{"formula": "AgAuIn4", "sg": "I422", "xc": "DFT-r2SCAN", "remark": "doubtful", "mean density of states in a window of roughly ±0.4 eV centred on EF [states/eV per atom]": 0.324}
{"formula": "Co4PtNi15", "sg": "P4/mmm, no. 123", "xc": "rVV10", "mean density of states in a window of roughly ±0.4 eV centred on EF [states/eV per atom]": 1.399, "spin polarization P close to the Fermi level [%]": -65.71, "largest on-site spin moment [μ_B]": 1.692}
{"formula": "MgLa4Co", "sg": "F-43m", "case": "Ir substituting for Co, 1 in 4", "xc": "DFT-r2SCAN", "mean density of states in a window of roughly ±0.4 eV centred on EF [states/eV per atom]": 1.022}
{"formula": "Ca5Cu2Cd", "sg": "Fmmm", "case": "La substituting for Ca (9-fold site), 1 in 20", "xc": "r2SCAN+SOC", "mean density of states in a window of roughly ±0.4 eV centred on EF [states/eV per atom]": 0.717}
{"formula": "Pd8AgZn2", "sg": "Immm, no. 71", "xc": "DFT-r2SCAN", "mean density of states in a window of roughly ±0.4 eV centred on EF [states/eV per atom]": 0.847}
{"formula": "RuIr6Ni", "sg": "P4/mmm, no. 123", "case": "Ru_Ni[0], periodic cell with 32 atoms", "xc": "DFT-HSE06", "mean density of states in a window of roughly ±0.4 eV centred on EF [states/eV per atom]": 0.733}
{"formula": "PtGeSb", "sg": "P21/c", "xc": "SG4", "mean density of states in a window of roughly ±0.4 eV centred on EF [states/eV per atom]": 0.174}
{"formula": "Pt2GeSi", "sg": "Pmc21", "case": "neutral Pt vacancy (site 2 of 4), 32-atom cell", "xc": "r2SCAN+SOC", "mean density of states in a window of roughly ±0.4 eV centred on EF [states/eV per atom]": 0.258}
{"formula": "Ti5Ge2Bi", "sg": "Fmmm, no. 69", "xc": "DFT (LDA)", "mean density of states in a window of roughly ±0.4 eV centred on EF [states/eV per atom]": 1.077}
{"formula": "Hf4ZnInN2", "sg": "P-6m2, no. 187", "case": "Va_Hf[0] (site 2 of 2), periodic cell with 32 atoms", "xc": "DFT (LDA)", "mean density of states in a window of roughly ±0.4 eV centred on EF [states/eV per atom]": 0.404}
{"formula": "CaMgAl4", "sg": "F-43m", "case": "neutral Al vacancy, 48-atom cell", "xc": "DFT-HSE06", "mean density of states in a window of roughly ±0.4 eV centred on EF [states/eV per atom]": 0.438}
{"formula": "Ag10Cu3Au", "sg": "Pm, no. 6", "xc": "DFT-PBEsol", "mean density of states in a window of roughly ±0.4 eV centred on EF [states/eV per atom]": 0.268, "ΔH_mix relative to Ag5Cu2 (R-3m) and Ag5Au2 (R-3m) [meV per atom]": -12.75}
{"formula": "TaCu2", "sg": "P6/mmm, no. 191", "xc": "DFT-PBEsol", "mean density of states in a window of roughly ±0.4 eV centred on EF [states/eV per atom]": 0.328}
{"formula": "Mg4Au3As", "sg": "R-3m, no. 166", "case": "Zn_Au (14-fold site), 1 out of 12", "xc": "SOGGA", "mean density of states in a window of roughly ±0.4 eV centred on EF [states/eV per atom]": 0.279}
{"formula": "T′-La2CuO4", "sg": "I4/mmm", "case": "Pd substituting for Cu, 1 in 5", "xc": "optB88-vdW", "mean density of states in a window of roughly ±0.4 eV centred on EF [states/eV per atom]": 0.399}
{"formula": "ScZrPd4Ga2", "sg": "P-6m2, no. 187", "case": "Ag_Pd (next to 3 Ga, 4 Pd, 3 Sc and 1 Zr), 1 out of 16", "xc": "DFT-PBEsol", "mean density of states in a window of roughly ±0.4 eV centred on EF [states/eV per atom]": 0.556}
{"formula": "Ca3LaNi8", "sg": "R3m, no. 160", "case": "Va_Ni[0] (site 2 of 4), periodic cell with 36 atoms", "xc": "DFT (LDA)", "mean density of states in a window of roughly ±0.4 eV centred on EF [states/eV per atom]": 0.788}
{"formula": "Co2AuS4", "sg": "I41/amd, no. 141", "xc": "GAM", "mean density of states in a window of roughly ±0.4 eV centred on EF [states/eV per atom]": 0.530}
{"formula": "CaNi3Cu2", "sg": "P6/mmm, no. 191", "case": "Au_Ni, 1 out of 18", "xc": "OFR2", "mean density of states in a window of roughly ±0.4 eV centred on EF [states/eV per atom]": 0.920}
{"formula": "CoRu3Ag6Cu6", "sg": "Pm", "xc": "DFT-r2SCAN", "mean density of states in a window of roughly ±0.4 eV centred on EF [states/eV per atom]": 0.537, "spin polarization P close to the Fermi level [%]": -11.56, "largest on-site spin moment [μ_B]": 2.052}
{"formula": "L21 Ni2CuSb", "case": "Cu_Ni[0], periodic cell with 32 atoms", "xc": "r2SCAN+rVV10", "mean density of states in a window of roughly ±0.4 eV centred on EF [states/eV per atom]": 0.454}
{"formula": "Nb6NiAu", "sg": "Pm-3, no. 200", "case": "Va_Nb[0], periodic cell with 32 atoms", "xc": "DFT-HSE06", "mean density of states in a window of roughly ±0.4 eV centred on EF [states/eV per atom]": 0.794}
{"formula": "CaLa4Te5", "sg": "I4/m", "case": "neutral N interstitial, 30-atom cell", "xc": "HSE12", "mean density of states in a window of roughly ±0.4 eV centred on EF [states/eV per atom]": 0.375}
{"formula": "Fe7Rh", "sg": "R-3m, no. 166", "case": "Va_Rh[0], periodic cell with 32 atoms", "xc": "DFT-PBEsol", "mean density of states in a window of roughly ±0.4 eV centred on EF [states/eV per atom]": 1.004, "spin polarization P close to the Fermi level [%]": 10.89, "M_tot per cell [μ_B]": 68.36, "largest on-site spin moment [μ_B]": 2.540}
{"formula": "Ba2AlTe4", "sg": "P21/m, no. 11", "xc": "DFT-HSE06", "remark": "doubtful", "mean density of states in a window of roughly ±0.4 eV centred on EF [states/eV per atom]": 0.011}
{"formula": "MgY2Pd3Al4", "sg": "P-4m2, no. 115", "case": "Va_Al[0] (site 1 of 3), periodic cell with 30 atoms", "xc": "DFT-HSE06", "mean density of states in a window of roughly ±0.4 eV centred on EF [states/eV per atom]": 0.449}
{"formula": "BaMgPt2Zn", "sg": "I-4m2, no. 119", "xc": "HSEsol", "mean density of states in a window of roughly ±0.4 eV centred on EF [states/eV per atom]": 0.284}
{"formula": "Pt2Pd", "sg": "I4/mmm, no. 139", "case": "Co_Pt, 1 out of 18", "xc": "DFT-PBEsol", "mean density of states in a window of roughly ±0.4 eV centred on EF [states/eV per atom]": 1.495, "spin polarization P close to the Fermi level [%]": -8.92, "largest on-site spin moment [μ_B]": 2.171}
{"formula": "cobalt distannide", "sg": "I4/mcm, no. 140", "xc": "DFT-PBEsol", "mean density of states in a window of roughly ±0.4 eV centred on EF [states/eV per atom]": 0.559}
{"formula": "Si8Ge3C3Sn2", "sg": "Pm", "xc": "DFT-r2SCAN", "mean density of states in a window of roughly ±0.4 eV centred on EF [states/eV per atom]": 0.100, "ΔH_mix relative to Si4C3Sn (R3m) and Si4Ge3Sn (R3m) [meV per atom]": 172.2}
{"formula": "Ti3Pd2Al2", "sg": "R-3m", "case": "neutral Al-on-Ti antisite (next to 6 Al, 4 Pd and 4 Ti), 28-atom cell", "xc": "r2SCAN+D3(BJ)-ATM", "mean density of states in a window of roughly ±0.4 eV centred on EF [states/eV per atom]": 0.534, "spin polarization P close to the Fermi level [%]": 18.47, "M_tot per cell [μ_B]": 12.88, "largest on-site spin moment [μ_B]": 1.258}
{"formula": "Mn2IrGa", "sg": "P4/mmm, no. 123", "xc": "DFT-r2SCAN", "remark": "not the ground state; doubtful: it relaxed to a cell whose proportions differ from the given one's by over 8%", "mean density of states in a window of roughly ±0.4 eV centred on EF [states/eV per atom]": 0.484, "spin polarization P close to the Fermi level [%]": -30.74, "largest on-site spin moment [μ_B]": 3.890}